Computed values

## Sr3Ti2O7:La,Na (RP structure, 2 La_Sr and 2 Na_Sr per 2 f.u.), lowest arrangement found, stress-free, space group Cc, the ideal Ruddlesden-Popper cell's axes a ≤ b, single domain at 0 K and fixed strain
r²SCAN+rVV10 with PBEsol's Born charges and ε∞ results
remark: this method missed its lab check; the cell is polar, so this may be a frozen ferroelectric's response; its force constants are noisier than usual
polarization induced by 1 MV/cm (along a, in the softer sense): 6.43 μC/cm²
energy density stored at 1 MV/cm (along a, in the softer sense): 3.08 J/cm³